Computed values

- GdScSb (No. 129): GGA-PBEsol total magnetic moment per atom 2.34 μ_B/atom
- In2HfO5, (001) film, about 11 Å thick (on the ordered crystal's own axes), with Ga for the outermost In: HSE06 computed E<sub>g</sub> 3.79 eV
- Hg<sub>7</sub>Se<sub>2</sub>Te<sub>5</sub> (No. 8), substitutional bismuth impurity at the tellurium site (BiTe) (site 2 of 5), 6.67% Bi substitution: GGA-PBEsol computed energy of the lowest unoccupied state relative to the highest occupied state 0.000 eV
- TiNi<sub>2</sub>Cu (No. 123), substitutional platinum impurity at the nickel site (PtNi), 6.25% Pt substitution: r²SCAN length of lattice vector a 3.053 angstrom, c-axis lattice parameter 5.224 angstrom, mean distance between the dopant and its 10 nearest neighbours 2.600 angstrom, relative change in mean atomic volume 1.475 %